MACE-MPA-0 (machine-learned potential) predicts that Ir2PdNiGe4 (Pm) has a Debye characteristic temperature from elastic data of 299.9 K.